DFT (r2SCAN) gives the (10-1) surface of Na3AlH6 [P21/c] (ending in H over H, H and Na3Al) an isotropic surface stress f (tensile positive) of 0.6 N/m.
DFT (r2SCAN) gives the (001) LaRhPd surface [Imma] (top layer a half layer of Rh, then La) an isotropic surface stress f (tensile positive) of 2.1 N/m.
DFT (r2SCAN) predicts that the (101) ZrIn3 surface [I4/mmm] (top layer a half layer of In, then In, In and Zr) has an isotropic surface stress f (tensile positive) of 2.3 N/m.
DFT (r2SCAN) gives the (001) Cu3Ti-type Cu3Sn surface (top layer Sn, then Cu) an isotropic surface stress f (tensile positive) of 2.6 N/m.